Calculated properties

According to PW6B95-D3(BJ)//ωB97X-D3(BJ), the gas-phase ligand exchange MoO2(acac)2 + SiH3N(CH3)2 → MoO2(N(CH3)2)(acac) + SiH3OC(CH3)(CHC(CH3)(O)) (acac: acetylacetonate) (remark: not checked against measurements) has a TS enthalpy at 298 K relative to separated reactants (singlet pathway, step 1 of 2) of 67.8 kJ mol⁻¹.
According to r²SCAN, SiC (F-43m) (in shear on (001) along [110], other stresses relaxed) has a minimum phonon frequency over q-points commensurate with a small supercell at a shear strain of 24.5% (excluding acoustic modes at Γ, imaginary given as negative) of 7.25 THz.
According to r²SCAN+rVV10, a free-standing (0001) film of 7 cation layers cut from wurtzite (P63mc) AlN (2×2 cell, with 3 × (OH⁻ added on the positive face and H⁺ added on the negative face), doped with 1 Sc for Al per 33 Å² cell, dopants in the outermost cation layer at the polarization's negative face) (remark: not checked against measurements; sensitive to the arrangement of H) has a change in E_vac(positive polar face) − E_vac(negative polar face) due to doping of -0.11 eV.
At the r²SCAN level, an O atom (bonded to 2 In and 2 Zn; to 2 In and 1 Zn without the defect; 2.96 Å from the defect) at two interstitial H from a split H2 (charge 0; as one H on metal and a hydroxyl; the metals nearest to either H are Zn at 1.6 Å, Zn at 1.7 Å, In at 2.6 Å, Zn at 2.6 Å and In at 2.6 Å) in amorphous indium-zinc oxide (2:1 In:Zn) (remark: such values missed their lab check; a learned potential made the glass) shows a ¹⁷O quadrupolar coupling constant C_Q of 3.57 MHz and an EFG asymmetry parameter η of 0.59.
At the RPBE//rev-vdW-DF2 level, the reaction Ir(cod)(Cp)* → Ir(cyclo[CCH2CH2CHCHCH2CH2CH])(Cp)* + H* on Ir(111) precovered with 7.4 O per nm² (1.61 nm² cell, cod: 1,5-cyclooctadiene) (remark: the barrier may be too high, as the path starts above the reactants' lowest state; any barrier to entering the layer is left out) shows an E_TS − E(gas-phase reactant) of 2.04 eV.
According to BEEF-vdW on rev-vdW-DF2 geometries, an ordered monolayer of the carboxylic acid C13H26O2 (R-COOH → RCOO* + ½ H2, R = dodecyl) on bare β-Mo2N(001) (3.69 molecules per nm², 2 per cell) (remark: not checked against measurements; r2SCAN+rVV10's magnetism here may be an artefact) has a surface work function prior to functionalisation of 4.06 eV.
According to LAK on r²SCAN geometries, an O atom (bonded to 3 In at 2.04 to 2.15 Å) in amorphous In-Ga-Zn oxide (In:Ga:Zn = 10:1:1) (defect-free, quenched sample 7) (remark: such values missed their lab check; a learned potential made the glass) has a ¹⁷O quadrupolar coupling constant C_Q of 4.97 MHz.
At the r²SCAN + Landauer transport level, Ni at the Σ9 (221)[1-10] symmetric tilt grain boundary in fcc Rh (substituting for Rh, 1.15 solute atoms per nm²) (remark: this method missed its lab check on pure metals' clean boundaries; what a magnetic solute adds depends strongly on the functional; the functionals differ on the solute's moment; may not be converged) shows a Δγ_GB (specific resistance change from the clean GB) of 0.028 fΩ m², an areal resistance of 0.432 fΩ m², an average electron reflection coefficient of 49.4 % and a ballistic Landauer conductance per unit area of 1.142 ×10¹⁵ S/m².
According to HSE06 on r²SCAN geometries, an O atom (bonded to 2 Ga and 2 Zn; to 1 Ga and 2 Zn without the defect; 2.67 Å from the defect) at interstitial H (charge -1; as a hydroxyl; nearest metals Zn at 2.3 Å, Zn at 2.4 Å, Zn at 2.6 Å, Zn at 2.7 Å and Ga at 3.0 Å) in amorphous Ga-Zn oxide (Ga:Zn = 1:2) (remark: such values missed their lab check; a learned potential made the glass; metals trap two of the electrons, and in HSE06 such forms are almost never as stable as charge +1; includes a lasting rearrangement of the glass) has a ¹⁷O quadrupolar coupling constant C_Q of 2.01 MHz.
According to HSE06, a Si dangling bond (backed by three O) with added S near the interface of SiO2 on Si0.75Ge0.25(110) strained to Si (4.3 Å into the amorphous SiO2 from interface 2) (remark: one site in one model; the site was built around H, so may be tight; a lower structure may be missing; not checked against measurements) has a passivation reaction energy (negative if exothermic) exchanging atoms with orthorhombic S8 (Fermi level at mid-gap of Si0.75Ge0.25) of -0.57 eV and a passivation reaction energy (negative if exothermic) from H2S, releasing H2 (Fermi level at mid-gap of Si0.75Ge0.25) of -0.15 eV.
At the RPBE on rescaled rev-vdW-DF2 geometries level, an interstitial silicon impurity just beneath the (111) face of palladium (1.7 Si atoms/nm², most stable site 2.15 to 4.3 Å deep) (remark: the same calculation in rev-vdW-DF2 missed its lab check on pure metals; metastable, as a structure with a displaced host atom lies lower) shows an absorption energy (Si taken from solid Si, negative if exothermic) of -1.02 eV and an E_rel with respect to Si_ads of 0.15 eV.
At the r²SCAN+rVV10 level, the reaction Hf-O + CH3OH → Hf-OCH3 + H-O of one molecule with one Hf-O bond in a-HfSiO₄ (at one 2 Å bond picked for a low transition state, with the attacked Hf bonded to 6 O, and the leaving O to 1 Si and 1 Hf at an angle of 164° to the bond) (remark: barely checked against measurements; a learned potential made the glass; other bonds change too; probably about 0.2 eV too low, to judge by coupled cluster on molecules; the search is unsure in glasses with a metal) shows a TS energy (relative to the isolated molecule and bare glass) of -0.70 eV.
At the r²SCAN level, ZrN (Fm3̄m) (in hydrostatic tension) (remark: not checked against measurements; approximate; only a few wavevectors were tested) shows a true stress at the onset of the first instability (soft phonon mode) of 33.7 GPa and a mean linear engineering strain at the first instability of 6.8 %.
At the HSE06 on r²SCAN+rVV10 geometries level, CdI₂-type ZnBr₂ on ZrS₂ in antiparallel AbC AcB stacking (sites lettered from the bottom, anions in capitals, strained to a common lattice) (remark: not checked against measurements) shows a VBM at Γ relative to the vacuum level above of -7.087 eV, a layer 1 character of the valence-band maximum (bottom layer = 1) of 100 %, a layer 2 character of the valence-band maximum (bottom layer = 1) of 0.00 %, a conduction band minimum at M relative to the top vacuum level of -5.001 eV, a contribution of layer 1 from the bottom to the conduction band minimum of 100 % and a contribution of layer 2 from the bottom to the conduction band minimum of 0.00 %.
At the r²SCAN level, Bi impurity in W (Im3̄m) (remark: this method missed its lab check on differences between solutes) shows a Q_vac (equilibrium, from the most stable site) of 4.83 eV.
At the LAK with a full core hole on r²SCAN geometries level, an O atom (neighbours Zn at 2.04 Å (which has 4 O), Zn at 2.08 Å (4 O), In at 2.19 Å (4 O), In at 2.20 Å (6 O); 2.49 Å from the defect) at an O vacancy (charge +2; the missing O was bonded to 4 In; nearest metals In at 2.4 Å, In at 2.4 Å, In at 2.5 Å, In at 2.7 Å and Zn at 3.0 Å) in amorphous indium-zinc oxide (1:2 In:Zn) (1 eV broadening, energy scale calibrated to ZnO's measured peak) (remark: not checked against measurements; a learned potential made the glass; the structure isn't a minimum in HSE06) shows a cross section at the 1st of 2 maxima in the O K-edge NEXAFS spectrum of 1.06 Mb and an O K-edge XANES peak height (absolute cross section, 2nd of 2 peaks) of 0.61 Mb.